Calculated properties

interstitial C in a stack of monoclinic HfO₂(010) sandwiched between TiN(001) electrodes, at interface 1, 2.1 Å away from the last atomic plane of the electrode, 9.4×10¹³ cm⁻² | r2SCAN (remark: one site in one model; the defect moves or rebonds away from this site; includes another atom's leaving its site; includes a wider rearrangement of the stack; only its sign was checked against measurements) | ΔΦB,n (> 0 when the effective work function increases) 0.91 eV
chlorine substituted for nitrogen in a stack of orthorhombic Hf₀.₅Zr₀.₅O₂ sandwiched between TiN(111) electrodes with 5.6 extra oxygen atoms per square nanometer, within the electrode, d = 0.9 Å from interface 1, site with 6 Ti bonds, 6.3×10¹³ cm^-2 | HSE06 (remark: one site in one model; run without spin; only its sign was checked against measurements) | ΔΦB,n (> 0 when the effective work function increases) 0.12 eV
an O vacancy in a stack of orthorhombic Hf0.5Zr0.5O2 between W(001) electrodes with 6.0 more O per nm², 2.1 Å from the electrode's outer plane at interface 1, at a site bonded to 1 W + 2 Zr, 7.5×10¹³ per cm² | LAK (remark: one site in one model; only its sign was checked against measurements) | ΔΦB,n (> 0 when the effective work function increases) -0.19 eV
substitutional Si_Hf in the TaN(001)-electrode/a-HfO₂/TaN(001)-electrode stack, 2.4 Å from the outermost electrode layer at interface 1, site with 1 N + 6 O nearest neighbours, areal density 8.0×10¹³ cm⁻² | r2SCAN (remark: one site in one model; includes a wider rearrangement of the stack; only its sign was checked against measurements) | ΔΦB,n (> 0 when the effective work function increases) -0.05 eV
single missing O atom in a stack of amorphous HfO₂ between two Pt(111) electrodes, 2.1 Å from the outermost electrode layer at interface 2, site with 2 Hf + 1 Pt nearest neighbours, areal density 9.9×10¹³ cm⁻² | HSE06 (remark: one site in one model; run without spin; only its sign was checked against measurements) | ΔΦB,n (> 0 when the effective work function increases) 0.02 eV
Mg_Zr in the TiN(001)–m-ZrO₂(010)–TiN(001) capacitor stack with 5.5 surplus O per nm², interface #1, 3.2 Å from the electrode's outermost atomic layer, in the monoclinic phase of ZrO₂, CN = 7 (O), 9.2×10¹³/cm² | PBEsol (remark: one site in one model; only its sign was checked against measurements) | ΔΦB,n (> 0 when the effective work function increases) 0.18 eV
interstitial O in a stack with an a-Al₂O₃ dielectric, TiN(001) top and bottom electrodes and 5.2 extra O per nm², at interface 1, 1.7 Å away from the last atomic plane of the electrode, 8.6×10¹³ cm⁻² | HSE06 (remark: one site in one model; the defect moves or rebonds away from this site; includes another atom's leaving its site; includes a wider rearrangement of the stack; only its sign was checked against measurements) | ΔΦB,n (> 0 when the effective work function increases) -0.54 eV
C on O's site in a stack of amorphous Al2O3 between Mo(110) electrodes, in the electrode's outer plane at interface 1, at a site bonded to 1 Al + 3 Mo, 8.9×10¹³ per cm² | r2SCAN (remark: one site in one model; the defect moves or rebonds away from this site; another form of the defect shifts it differently; only its sign was checked against measurements) | ΔΦB,n (> 0 when the effective work function increases) 0.04 eV
interstitial O in a stack of amorphous SiO2 between Ru(0001) electrodes with 1.1 more O per nm², 1.2 Å from the electrode's outer plane at interface 1, 10.5×10¹³ per cm² | PBEsol (remark: one site in one model; only its sign was checked against measurements) | ΔΦB,n (> 0 when the effective work function increases) 0.01 eV
Si on Al's site in a stack of amorphous Al2O3 between TaN(001) electrodes with 4.8 more O per nm², 2.9 Å from the electrode's outer plane at interface 1, at a site bonded to 4 O, 8.0×10¹³ per cm² | LAK (remark: one site in one model; includes a wider rearrangement of the stack; only its sign was checked against measurements) | ΔΦB,n (> 0 when the effective work function increases) -0.34 eV
interstitial H in a stack of monoclinic HfO2(001) between Ti3AlC(001) electrodes, 1.8 Å from the electrode's outer plane at interface 1, 7.5×10¹³ per cm² | HSE06 (remark: one site in one model; run without spin; only its sign was checked against measurements) | ΔΦB,n (> 0 when the effective work function increases) 0.02 eV
Si on Hf's site in a stack of monoclinic HfO₂(010) between W(110) electrodes, 2.8 Å from the outermost electrode plane at interface 1, site bonded to 5 O, 9.4×10¹³ cm⁻² | r2SCAN (remark: one site in one model; includes another atom's leaving its site; only its sign was checked against measurements) | ΔΦB,n (> 0 when the effective work function increases) -0.03 eV
V_O defect in the Mo(110)–m-HfO₂(010)–Mo(110) sandwich, 1.6 Å from the outermost electrode layer at interface 1, site with 2 Hf + 2 Mo nearest neighbours, areal density 9.4×10¹³ cm⁻² | r2SCAN (remark: one site in one model; only its sign was checked against measurements) | ΔΦB,n (> 0 when the effective work function increases) 0.04 eV
N on O's site in a stack of amorphous HfO2 and amorphous SiO2 between TiN(001) electrodes with 1.7 more O per nm², 2.1 Å from the outermost electrode plane at interface 2 (with a-SiO₂), site bonded to 1 Si and 1 Ti, 8.6×10¹³ cm⁻² | PBEsol (remark: one site in one model; only its sign was checked against measurements) | ΔΦB,n (> 0 when the effective work function increases) 0.10 eV
vacancy on an O site in an Mo(110)/a-SiO₂/Mo(110) stack enriched by 1.8 O atoms per square nanometre, in amorphous SiO₂, 3.6 Å from the outermost electrode layer at interface 1, site with 2 Si nearest neighbours, areal density 8.9×10¹³ cm⁻² | HSE06 (remark: one site in one model; includes a wider rearrangement of the stack; only its sign was checked against measurements) | ΔΦB,n (> 0 when the effective work function increases) -0.01 eV